First-principles data

compound	space group	system	method	remark	result
Ba2Cu(OH)6 (barium hexahydroxocuprate(II))	P21/c, no. 14	-	r2SCAN	-	highest mode slope -8.0 cm-1/GPa; highest mode Gruneisen parameter -0.11; least Gruneisen parameter of modes from 50 cm-1 -0.24; bulk modulus 51 GPa
CuSn(NH3)2(OH)6	P-1	-	r2SCAN+rVV10	-	highest phonon frequency 3587 cm-1; highest longitudinal phonon frequency at gamma 3586 cm-1; mean phonon frequency 1116 cm-1; Debye temperature of the mean phonon frequency 2141 K; widest phonon gap 1571 cm-1; zero point energy 207.5 meV/atom
RhRu4Ti5	P4/mmm, no. 123	-	r2SCAN	-	superconducting temperature at other mu star (0.10) 0.23 K; superconducting temperature at other mu star (0.16) 0.00 K
CuUPO	P4/nmm, no. 129	-	r2SCAN	-	nearest neighbours (U–O) 2.33 Å; nearest neighbours (Cu–P) 2.37 Å
NaGe3P3	Pmc21, no. 26	temp. 600 K	r2SCAN	-	median speed (heat carriers along the best direction) 2.3 km/s; median lifetime (heat carriers along the best direction) 4.7 ps
YCuSnSeS2	Cmcm	electrons	HSE06+SOC	-	Seebeck coefficient at 600 K (doping 1e+18 per cm³) -632 μV/K; Seebeck coefficient at 600 K (doping 1e+19 per cm³) -434 μV/K; Seebeck coefficient at 600 K (doping 1e+20 per cm³) -239 μV/K; Seebeck coefficient at 600 K (doping 1e+21 per cm³) -72 μV/K
cubic langbeinite Rb2Cd2S3O12	-	-	r2SCAN	-	highest phonon frequency 1213 cm-1; highest longitudinal phonon frequency at gamma 1213 cm-1; mean phonon frequency 435 cm-1; Debye temperature of the mean phonon frequency 834 K; widest phonon gap 369 cm-1; zero point energy 80.9 meV/atom
TlAlMo2O8	P-3m1	-	r2SCAN	has imaginary modes	most imaginary phonon frequency -22 cm-1; highest phonon frequency 1023 cm-1